PBEsol+D3 predicts that cesium cadmium bromide (CsCdBr3) [Pm-3m] (on the lattice of CsPbBr3) has a bulk elastic modulus of 11 GPa.